{"formula": "H2 on C2H5/Ru(0001) at a precoverage of 5.9 C2H5/nm²", "case": "in-plane cell area 1.02 nm²", "xc": "rev-vdW-DF2", "remark": "a stray imaginary mode, so a lower structure may lie near; an adsorbed state may be short-lived", "net atoms-in-molecules (AIM) charge of the adsorbate [e]": 0.00, "adsorption-induced work function change [eV]": 0.00, "highest harmonic vibrational frequency of the adsorbate [1/cm]": 4277}
{"formula": "Mo(cyclo[C(CH2)CHCHCHCHCH])(PhMe) adsorbed on Mo(110)", "xc": "rev-vdW-DF2", "net atoms-in-molecules (AIM) charge of the adsorbate [e]": -2.55, "ΔWF on adsorption, 1.75 nm² per adsorbate [eV]": -1.16, "highest harmonic vibrational frequency of the adsorbate [1/cm]": 3061}